{"formula": "InGaZnO4 in a low-density amorphous state at 5.24 g/cm³", "case": "Ga atom (bonded to 4 O; 2.06 Å from the defect) at an O vacancy (charge +2; the missing O was bonded to 1 In, 1 Ga and 1 Zn; nearest metals Ga at 2.1 Å, In at 2.4 Å, Zn at 2.4 Å, Zn at 2.8 Å and In at 3.2 Å)", "xc": "r2SCAN", "remark": "not checked against measurements; a learned potential made the glass; without the cell's charged background, about 0.2 eV higher per unit of positive charge; with the core hole its sign may differ", "initial-state Ga 1s binding-energy shift (relative to its element's mean in the defect-free film) [eV]": -0.31, "initial-state Ga 1s binding-energy shift (relative to the same atom without the defect) [eV]": 0.31}